DFT results

We ran LDA on the (100) facet of tetragonal PtNiSi (space group P4/nmm) (12.4 Å thick layer) and found that its density of states within about 0.2 eV of the Fermi level is 0.325 states/eV per atom.
When the (110) facet of orthorhombic Ti<sub>5</sub>Nb (space group Amm2) (7.8 Å thick layer) is calculated with MS0, the density of states within about 0.2 eV of the Fermi level is 1.239 states/eV per atom.
When the (11-20) facet of hexagonal Ti<sub>2</sub>PdN (space group P6<sub>3</sub>/mmc) (5.9 Å thick layer) is calculated with r²SCAN, the density of states within about 0.2 eV of the Fermi level is 0.927 states/eV per atom.
When the (100) facet of tetragonal Co<sub>3</sub>Pt<sub>4</sub>Ni (space group I4/mmm) (7.5 Å thick layer) is calculated with HISS, the density of states within about 0.2 eV of the Fermi level is 0.245 states/eV per atom, the spin polarisation near the Fermi level is -34.74 % and the largest spin moment on one atom is 2.727 μB.
When rhombohedral Ni<sub>2</sub>CuAl<sub>4</sub> (space group R3m) is calculated with vdW-DF2, the density of states within about 0.2 eV of the Fermi level is 0.435 states/eV per atom.
When tetragonal TiNi<sub>4</sub> (space group I4/m) is calculated with WC, the density of states within about 0.2 eV of the Fermi level is 1.293 states/eV per atom.
We ran PBEsol on the (101) facet of tetragonal MgHf<sub>2</sub>Ir<sub>3</sub> (space group P4/mmm) (12.0 Å thick layer) and found that its density of states within about 0.2 eV of the Fermi level is 0.485 states/eV per atom.
We ran TASK on the (001) facet of monoclinic Bi<sub>3</sub>Te<sub>2</sub>Se<sub>2</sub> (space group C2/m) (14.8 Å thick layer) and found that its density of states within about 0.2 eV of the Fermi level is 0.322 states/eV per atom.
When NiAs-type PdTe is calculated with TM, the density of states within about 0.2 eV of the Fermi level is 0.531 states/eV per atom and the mean Fermi velocity is 5.637 10⁵ m/s.
We ran optB86b-vdW on the (110) surface of Nb3In (space group P4/mmm) (4.8 Å film) and found that its density of states within about 0.2 eV of the Fermi level is 1.365 states/eV per atom.
When tetragonal Ta<sub>5</sub>W<sub>4</sub>Pd (space group P4/mmm) is calculated with SG4, the density of states within about 0.2 eV of the Fermi level is 0.793 states/eV per atom.
We ran BLYP on the (100) surface of Co3Si (space group I4/mmm) (5.3 Å film) and found that its density of states within about 0.2 eV of the Fermi level is 1.377 states/eV per atom, its spin polarisation near the Fermi level is -66.35 % and its largest spin moment on one atom is 1.679 μB.